{"formula": "oxygen vacancy with incorporated nitrogen near the interface between amorphous Al2O3 and the amorphous InGaZnO4 beneath it", "case": "d_int = 2.5 Å (in a-InGaZnO4, from interface #2)", "xc": "HSE06", "remark": "one site in one model; a nearby site is lower; a lower state of another sort isn't counted; includes a wider rearrangement of the stack; not checked against measurements", "N binding energy at fixed charge state q = +1 (free-atom reference, positive = bound) [eV]": 5.22}